First-principles data

La2Ca3 (space group R-3m), (11-20)-oriented surface, 5.6 Å thick by DFT-r2SCAN -> average distance from each atom to its closest neighbor 3.548 angstrom, z_max − z_min of the slab's atomic positions 3.796 angstrom, smallest interatomic separation 3.132 angstrom
AuV (space group P21/m), (0 1 0)-oriented surface, 4.1 Å thick by DFT-r2SCAN -> average distance from each atom to its closest neighbor 2.477 angstrom, z_max − z_min of the slab's atomic positions 2.915 angstrom, smallest interatomic separation 2.113 angstrom